Calculated properties

[r²SCAN] GaMn₂NaO₄ in Pmn2₁: magnetization M = 0.00 μB per atom